DFT results

We ran HSE06 on Ga6As3P2Sb (space group Cm) (uniaxial strain ∥ [001]: +3%, transverse dimensions constant) and found that its theoretical minimum direct energy gap is 0.912 eV and its median photon energy hν for optical transitions is 3.909 eV.